Within r²SCAN+U, NiFe2(PO4)2 [P21] is found to have a shear modulus of 49.7 GPa, a Young's modulus of 128 GPa, a Poisson ratio of 0.29, a density of 4.07 g/cm³, a hydrostatic bulk modulus of 98.0 GPa and a universal anisotropy index of 0.46.
ZnAs2 [No. 98] was studied in DFT (r2SCAN), where its shear modulus equals 32.7 GPa, its Young's modulus equals 81.5 GPa, its Poisson ratio equals 0.25, its density equals 5.55 g/cm³, its hydrostatic bulk modulus equals 53.5 GPa and its universal anisotropy index equals 1.8. Experiment gives ZnAs2 (P21/c) a bulk modulus of 56 GPa. Experiment gives ZnAs2 (monoclinic, P21/c) a density of 4.94 g/cm³.